[GGA-PBEsol] single Rh atom adsorbed at an A-type, square-microfaceted step of Cu(111) (remark: the same calculation in r2SCAN+rVV10 missed its lab check on barriers; the adatom is metastable, as it's lower once it enters or rearranges the surface): hop barrier on the terrace at the top of the step = 0.098 eV, Ea for hopping along the step foot = 0.513 eV, downhill hopping barrier across the step, from the upper edge = 1.140 eV, Ehrlich–Schwoebel barrier for hopping (step-descent saddle energy minus terrace saddle energy) = 0.952 eV, step-down diffusion barrier via atomic exchange, relative to the upper-edge site = 0.099 eV, Ehrlich-Schwoebel (ES) barrier, exchange mechanism, as descent saddle minus terrace saddle = -0.089 eV
[RPBE] single Ru adatom at an Ti-decorated B step of Ru(0001) (triangular microfacet, Ti in every third edge site) (remark: the same calculation in r2SCAN+rVV10 missed its lab check on barriers; the adatom is metastable, as it's lower once it enters or rearranges the surface; functionals disagree on its spin; the added element's arrangement is assumed): hop barrier on the terrace at the top of the step = 0.723 eV, Ea for hopping along the step foot = 0.489 eV, downhill hopping barrier across the step, from the upper edge = 0.936 eV, Ehrlich–Schwoebel barrier for hopping (step-descent saddle energy minus terrace saddle energy) = 0.161 eV, step-down diffusion barrier via atomic exchange, relative to the upper-edge site = 0.304 eV, Ehrlich-Schwoebel (ES) barrier, exchange mechanism, as descent saddle minus terrace saddle = -0.471 eV